DFT results

When Bi3AlSe6 (R3m) is calculated with GFN1-xTB (tight binding), the minimum optical phonon frequency ω_min at the Γ point (imaginary modes negative) is 11.17 cm-1.

When KNa4CuO2Se (P4/mmm) is calculated with MACE-MPA-0+D3(BJ) (machine-learned potential), the volume is 20.8 Å^3/atom.

When Ti5V3 (P4/mmm) is calculated with LDA, the electronic DOS in a window of about ±0.2 eV centered on the Fermi energy is 1.888 states/eV per atom.

When Zn4Si (Cmmm) is calculated with PBEsol, the minimum optical phonon frequency ω_min at the Γ point (imaginary modes negative) is 78.52 cm-1.

We ran TASK on CaGeF6 (Fm-3m) and found that its computed VBM–CBM gap is 9.07 eV.

When ZrWNb2 (Fm-3m) (in the unit cell of ZrWMo2) is calculated with r²SCAN, the electronic DOS in a window of about ±0.2 eV centered on the Fermi energy is 1.197 states/eV per atom, the mean Fermi velocity ⟨v_F⟩ is 5.388 10⁵ m/s, the isotropically averaged Drude plasma energy is 8.490 eV and the orientationally averaged ρλ figure of merit is 4.394 10⁻¹⁶ Ω m².

We ran OFR2 on Ti2TaZn (P4/mmm) and found that its electronic DOS in a window of about ±0.2 eV centered on the Fermi energy is 1.329 states/eV per atom and its mean Fermi velocity ⟨v_F⟩ is 2.834 10⁵ m/s.

We ran r²SCAN on Cu2In (C2/c) ((010) plane strained biaxially by -1.2%) (remark: without LO-TO splitting) and found that its highest Γ-point phonon frequency is 214 cm-1.

When ordered Zn0.2Hg0.8Se0.8Te0.2 (I-4m2) is calculated with Stillinger-Weber (force field), the volume is 28.0 Å^3/atom.

When fluorite-type PtSn2 is calculated with BEEF-vdW, the electronic DOS in a window of about ±0.2 eV centered on the Fermi energy is 0.378 states/eV per atom and the mean Fermi velocity ⟨v_F⟩ is 8.942 10⁵ m/s.

We ran r²SCAN on In2Ga2N3Sb (R3m) (remark: without LO-TO splitting) and found that its highest Γ-point phonon frequency is 620 cm-1.

We ran PBEsol on BaMgZnSe3 (Cmcm) and found that its volume is 24.3 Å^3/atom.

We ran PET-MAD-S 1.6 (machine-learned potential) on MgLaAg2Ga2 (P-3m1) and found that its ΔE_f is -0.44 eV per atom.

When delafossite PtCoO2 ((0001) plane strained biaxially by +1.2%) is calculated with vdW-DF-cx, the mean Fermi velocity ⟨v_F⟩ is 5.847 10⁵ m/s, the strain energy is 3.750 meV atom⁻¹ and the average in-plane stress (σ_xx + σ_yy)/2 (tensile > 0) is 5.182 GPa.

We ran r²SCAN+D3(BJ) on KNa2LaI6 (R3) and found that its computed lowest direct band-gap energy E_dir is 3.623 eV.

We ran r²SCAN on CaAs2 (C2/m) and found that its volume is 24.3 Å^3/atom.

When GaAl3PBi3 (Cm) is calculated with r²SCAN, the Bi-site bond length averaged over the 4 nearest neighbours is 2.729 Å.

When Hf2Ti2O (P4/mmm) (uniaxial strain ε = +1% along [110]) is calculated with r²SCAN (remark: doubtful; without LO-TO splitting), the highest Γ-point phonon frequency is 479 cm-1.

We ran PET-MAD-S 1.6 (machine-learned potential) on Mg2AgSb (Fm-3m) (remark: without LO-TO splitting) and found that its highest Γ-point phonon frequency is 195 cm-1.

We ran SOGGA on Fr2Li3IBr4 (Cm) and found that its computed VBM–CBM gap is 3.63 eV.

We ran r²SCAN-L on Pt2AgCu (P4mm) and found that its volume is 15.2 Å^3/atom.

When ordered GeS0.2Se0.2Te0.6 (Cm) ((001) plane strained biaxially by +1%) is calculated with HISS+SOC, the computed lowest direct band-gap energy E_dir is 1.263 eV, the strain energy is 0.858 meV atom⁻¹ and the average in-plane stress (σ_xx + σ_yy)/2 (tensile > 0) is 0.526 GPa.

We ran PBEsol on ordered PtSe0.5S0.5 (Fmmm) (uniaxial strain ε = -2.25% along [100]) and found that its minimum optical phonon frequency ω_min at the Γ point (imaginary modes negative) is 64.49 cm-1.

We ran PBEsol on chalcopyrite ZnSiAs2 (remark: without LO-TO splitting) and found that its highest Γ-point phonon frequency is 389 cm-1.

In experiments on unstrained BeO (wurtzite, P63mc), the band gap is 10.59 eV. When bromellite (BeO) ((10-10) plane strained biaxially by -1%) is calculated with r²SCAN, the computed lowest direct band-gap energy E_dir is 8.694 eV.

We ran Hartree-Fock on SrTa2O6 (C2/m) (+1.2% shear strain between [100] and [010]) and found that its strain energy is 0.383 meV atom⁻¹ and its τ is 0.677 GPa.

We ran PBEsol on NaGaIn2F6 (R-3m) and found that its isotropic aggregate V_S is 1.560 km s⁻¹ and its elastic Debye temperature θ_D is 213.9 K.

When HfSSe (P3m1) (at 2 GPa) is calculated with optB88-vdW, the computed VBM–CBM gap is 0.31 eV.

When Ti2CuAg3 (P-6m2) ((11-20) plane strained biaxially by +0.75%) is calculated with PBEsol+DMFT, the computed VBM–CBM gap is 0.00 eV.

When Cs2NaRhCl6 (Fm-3m) is calculated with TASK, the computed VBM–CBM gap is 1.94 eV.

We ran LDA on TaNi (P4/mmm) and found that its minimum optical phonon frequency ω_min at the Γ point (imaginary modes negative) is 177.2 cm-1.

When BeZn5S4Te2 (Cm) is calculated with PBEsol (remark: without LO-TO splitting), the highest Γ-point phonon frequency is 481 cm-1.